Computed values

Task: estimate the PBEsol result for Y2TaNbO8 (space group C2).
Answer: compression modulus 160 GPa